At the PBE0-D3(BJ)/SMD//B3LYP-D4 level, the aqueous reaction SiF2NH(SiH2NH)3 (ring cluster model of silicon nitride) + HF with Si–N cleavage at SiF2-NH (3 further explicit waters, etchant at 1 mol/L, associative path) (remark: this method missed its lab check) shows an Int3 adduct free energy vs. free reactants (25 °C) of 15.0 kJ mol⁻¹, a Gibbs free energy change from the separated reactants to the fourth intermediate (an adduct) at 25 °C of 18.1 kJ mol⁻¹, a Gibbs energy ΔG of the 3-fold H-transfer transition state TS4 referenced to the separate reactants at 25 °C of 27.8 kJ mol⁻¹, a ΔG of the fifth intermediate (adduct) vs. separated reactants at 25 °C of -40.5 kJ mol⁻¹, a relative Gibbs energy of transition state 5 (Si–N scission, 25 °C, separated reactants = 0) of -7.8 kJ mol⁻¹ and a ΔG of the product complex vs. separated reactants (25 °C) of -42.2 kJ mol⁻¹.
At the DD-r2SCAN level, Pt on Al's site in alpha-Al2O3 (space group R-3c) (net spin 2 μB at charge -1 and 1 μB at charge -2) (remark: one charge is never the lowest (negative U); such barriers missed their lab check, and real ones can be far lower) shows a Marcus activation energy for electron capture by the defect in charge state -1 of 0.07 eV.
At the RPBE//r2SCAN+rVV10 level, the reaction Cl* + H* → HCl(g) (recombinative desorption) at two bonded surface atoms (Ga-Cl and As-H) on otherwise bare GaAs(110) (1.35 nm² cell) (remark: not checked against measurements) shows an energy of reaction to the separated products of 0.72 eV, a ΔE_rxn (adsorbed products, before desorption) of 0.82 eV and an energy required to desorb the gaseous product of -0.10 eV.
According to ωB97M(2) with measured sublimation enthalpies and rev-vdW-DF2's formation energy of the solid, the reaction Ni(EtCp)2(g) + SiH3N(CH3)2(g) → NiSi(s) + 2 cyclo[C(CHCH3)CHCHCHCH](g) + CH3NCH2(g) + 3 H2(g) (remark: the same calculation in ωB97M-V missed its lab check) has a 298 K reaction enthalpy of 2.70 eV.
According to HSE06, N on O's site next to Zn on Ga's site in β-Ga2O3 (space group C2/m) (charge +2, spin 1, on the Ga site with 4 O at a mean 1.84 Å and the O site with 3 Ga at a mean 1.91 Å, about C1 symmetry, nucleus: Ga with 4 O at 1.78 to 2.05 Å, 2.77 Å from the atom with the most spin) (remark: the ground state is unsure; the isotropic part lacks core polarization) has an A_iso(⁶⁹Ga) of 33.7 MHz and a Ga-69 dipolar hyperfine constant A_dip (A∥ = A_iso + 2A_dip) of 5.60 MHz.
According to r2SCAN+rVV10, one Ne atom in non-crystalline InGaZnO4 (at one cell's lowest site, centred 2.39 Å from the nearest atom of the undisturbed glass, closest contact Ne to Zn 2.47 Å) (remark: not checked against measurements; a learned potential made the glass) has an E(host + dissolved gas) − E(host) − E(free gas) of 0.28 eV and a zero-point vibrational energy (ZPVE) correction to the solution energy of 0.03 eV.
According to DD-PBE0 on HSE06 geometries, the Ga(Hf)–W(Hf) pair in HfO4Zr (space group No. 7) (polar orthorhombic phase, Hf and Zr in alternate (001) planes, charge -2, spin 3/2, about C1 symmetry, nucleus: W with 6 O at 2.05 to 2.20 Å, part of the defect and with the most spin) (remark: transition-metal guests' couplings missed their lab check; the orbital term is left out, and may be large; the isotropic part lacks core polarization) has an axial part b of the tungsten-183 hyperfine interaction (A∥ = a_iso + 2b) of -2.99 MHz.
According to transition-state theory on HSE06-D3(BJ)//r2SCAN+rVV10, the etch step (*Si)3SiCl + H2O(g) → (*Si)3Si(OH) + HCl(g) (H2O replacing Cl) on Si(111) surface with each topmost Si atom bonded to one Cl atom (1.15 nm² cell) (remark: r2SCAN+rVV10 missed its lab check on barriers) has a log10(r/s⁻¹) for barrier crossing per vacant site from the gas at 1 Torr and 25 °C of -16.5, a log10(r/s⁻¹) for barrier crossing per vacant site from the gas at 1 Torr and 250 °C of -8.8 and a log10(r/s⁻¹) for barrier crossing per vacant site from the gas at 1 Torr and 600 °C of -4.6.
At the r²SCAN level, an In atom (bonded to 5 O; to 4 O without the defect; 3.87 Å from the defect) at an O vacancy (charge +2; the missing O was bonded to 1 In and 2 Ga; nearest metals Ga at 1.9 Å, Ga at 2.3 Å, In at 2.5 Å, In at 3.0 Å and Ga at 3.2 Å) in amorphous 2:3:1 indium-gallium-zinc oxide (remark: such values missed their lab check, which had only other elements; a learned potential made the glass) shows a ¹¹⁵In C_Q of -185 MHz and an electric field gradient asymmetry parameter of 0.36.
At the LAK with a full core hole on r2SCAN geometries level, an O atom (neighbours Ga at 1.85 Å (which has 4 O), Ga at 1.87 Å (4 O), In at 2.05 Å (5 O)) in amorphous In-Ga-Zn oxide (In:Ga:Zn = 2:2:1) (defect-free, quenched sample 8, 1 eV broadening, energy scale calibrated to ZnO's measured peak) (remark: not checked against measurements; a learned potential made the glass) shows an O K-edge σ_abs at peak 1 of 3 of 0.81 Mb, a cross section at the 2nd of 3 maxima in the O K-edge NEXAFS of 1.26 Mb and an oxygen K-edge X-ray absorption cross section at peak 3 of 3 of 0.44 Mb.
According to DD-PBE0 on HSE06 geometries, the P(N)–Be(i) pair in hexagonal GaN (charge +1, spin 1/2, about Cs symmetry, nucleus: Ga with 4 N at 1.93 to 1.97 Å, 3.88 Å from the atom with the most spin) (remark: this charge is never the stable one; the isotropic part lacks core polarization) has an A_iso(⁶⁹Ga) of 45.4 MHz and a Ga-69 dipolar hyperfine constant A_dip (A∥ = A_iso + 2A_dip) of 1.58 MHz.
According to HSE06, the B(C)–Sn(C) pair in diamond (C) (charge 0, spin 1/2, about C3v symmetry, nucleus: Sn with 6 C at 1.89 to 2.56 Å and 1 B at 1.94 Å, part of the defect, 1.94 Å from the atom with the most spin) (remark: the isotropic part lacks core polarization) has an isotropic ¹¹⁹Sn hyperfine coupling constant A_iso of -1465 MHz and an anisotropic part (A∥ − a)/2 of the ¹¹⁹Sn hyperfine interaction of -437 MHz.
At the transition-state theory on PBEsol with r2SCAN+rVV10's prefactor level, an Al monomer on Os(0001) (remark: the same calculation in r2SCAN+rVV10 missed its lab check on barriers) shows an adatom hop rate per path along the easy diffusion direction at 25 °C of 3e+08 s⁻¹, an adatom hop rate per path along the easy diffusion direction at 100 °C of 2.1e+09 s⁻¹, an adatom hop rate per path along the easy diffusion direction at 250 °C of 1.9e+10 s⁻¹ and an adatom hop rate per path along the easy diffusion direction at 400 °C of 6.2e+10 s⁻¹.
At the LAK on r2SCAN geometries level, an O atom (bonded to 1 In and 2 Zn; 1.79 Å from the defect) at interstitial H (charge -1; as a hydroxyl; nearest metals Zn at 2.5 Å, In at 2.6 Å, In at 2.6 Å, Zn at 2.7 Å and In at 2.9 Å) in amorphous In-Zn-O with In:Zn = 2:1 (remark: such values missed their lab check; a learned potential made the glass; it may ionize in a larger cell; metals trap two of the electrons, and in HSE06 such forms are almost never as stable as charge +1; includes a lasting rearrangement of the glass) shows a nuclear quadrupole coupling constant C_Q of ¹⁷O of 4.52 MHz.
According to BEEF-vdW on rescaled rev-vdW-DF2 geometries, Hf-for-N substitution at one site 0.8 Å below the N-terminated epsilon-TaN(10-11) surface (Hf relaxes off the site) (remark: the same calculation in rev-vdW-DF2 missed its lab check on pure metals; reference state: metastable, as a structure with a displaced host atom lies over 1 eV lower) has a segregation energy ΔE_seg referenced to a like site 4.8 Å beneath the surface (negative values favour this site) of -8.55 eV.
At the r2SCAN+rVV10 level, W(NtBu)2(NMe2)2 adsorbed on Ge(100)-(2×1), with one H on each dimer atom (coverage 0.39 per nm², intact) shows a closest-contact distance between adsorbate H and surface Ge atoms not bonded to each other of 3.10 Å and a largest C-H bond length change upon adsorption of 0.011 Å.
At the rev-vdW-DF2 level, the reaction Ir(MeCp)(cod)* → Ir(MeCp)* + cod* on Ir(111) precovered with 0.6 (MeCp) per nm² (1.61 nm² cell, cod: 1,5-cyclooctadiene) (remark: this method missed its lab check on clean surfaces' barriers; DFT didn't follow the whole path) shows an activation barrier relative to the adsorbed reactant of 1.87 eV and an apparent activation energy relative to the gas-phase reactant of 0.71 eV.
At the PBE0-D3(BJ) on r2SCAN+rVV10 geometries level, the reaction B-C + HBr → B-Br + H-C of one molecule with one B-C bond in SiBCN (amorphous, 8 at% H, model formula Si28B24N54C8H10) (at one 1.61 Å bond picked for a low transition state and for a low product, with the attacked B bonded to 2 N and 1 C, and the leaving C to 4 B at angles of 109°, 111° and 118° to the bond) (remark: the glass is a bond-switching model; this glass's gap and easiest reactions may be those of defects) shows a calculated electronic gap of the cell at k = 0 before the gas molecule enters of 3.82 eV, a calculated supercell band gap at Γ with the unreacted molecule nearby of 3.82 eV, a calculated zone-center band gap of the transition-state supercell of 3.85 eV and a calculated supercell band gap at Γ in the product state of 3.89 eV.
According to r²SCAN, a Zn atom (neighbours O at 2.03, 2.10, 2.11 and 2.13 Å; H at 1.61 Å; nearest metal Zn at 3.09 Å; 1.61 Å from the defect) at an O vacancy holding one H (charge -1; as H on metal; the missing O was bonded to 2 Ga and 1 Zn; nearest metals Ga at 1.4 Å, Ga at 2.1 Å, Zn at 2.6 Å, Ga at 2.9 Å and Ga at 3.1 Å) in amorphous 1:2:1 indium-gallium-zinc oxide (remark: such values missed their lab check; a learned potential made the glass; it may ionize in a larger cell; metals trap two of the electrons, and in HSE06 such forms are almost never as stable as charge +1) has a ⁶⁷Zn quadrupolar coupling constant C_Q of -25.5 MHz and an electric field gradient asymmetry parameter of 0.71.
According to r2SCAN+rVV10 on rev-vdW-DF2 geometries, an ordered monolayer of the sulfonic acid C18H38O3S (R-SO3H → RSO3* + H*, R = octadecyl, H* on a surface anion) on bare tetragonal SrTiO3(001), SrO-ended (remark: not checked against measurements; a small difference, which magnifies errors) has a ΔE per added molecule (2.20 → 3.30 molecules/nm², ΔE < 0 favorable) of -4.3 eV and a ΔE per added molecule (3.30 → 4.95 molecules/nm², ΔE < 0 favorable) of -3.7 eV.
At the r²SCAN level, substitutionally Al-doped Zn2SnO4 (P4122) (12.5% of Zn sites, 3.1×10²¹ cm⁻³) (periodic array of neutral dopants, site beside 6 O, at the undoped r2SCAN lattice, site symmetry 2) (remark: not checked against measurements) shows an average Al nearest-neighbor distance of 1.955 Å, a shortest Al nearest-neighbor distance of 1.918 Å, a largest distance from Al to a nearest neighbor of 2.026 Å, a magnitude of the Al off-centring from the lattice site of 0.06 Å and an average nearest-neighbor distance of the replaced atom in the undoped crystal of 2.123 Å.
According to rev-vdW-DF2//r2SCAN+rVV10, the reaction Si* + WCl6(g) → [1 W in Si's place, with 2 Cl adsorbed]* + SiCl4(g) at a top Si atom (originally bonded to 4 O) on a-SiO2, 1.4 free OH per square nanometre (1.45 nm² cell) (remark: not checked against measurements; a state may be metastable; another Si also takes a fifth neighbour, which the equation doesn't show; one patch of a glass that a learned potential made; the site is in a strained three-membered ring; the surface is metastable, as it has a lower form) has a ΔE_conv of -1.02 eV.
According to RPBE ΔSCF on r2SCAN+rVV10 geometries, a C atom (bonded to H, 2 C and Ru; one of 4 alike) of intact adsorbed RuCp2 on bare W(110) surface (coverage 0.88 per nm²) (remark: its lab check passed, but had no case like this; partly dissociated, with a bond stretched by over 18%) has a C 1s binding energy (referenced to the Fermi level, calibrated to one measured line) of 284.47 eV.
At the RPBE//rev-vdW-DF2 level, the splitting of Ni(CH2CHCH2)(CH2CHCH)* into Ni(CH2CHCH2)* and CH2CHCH* on the NiAl(100) surface with aluminum as the outermost layer shows an activation barrier relative to the adsorbed reactant of 0.59 eV.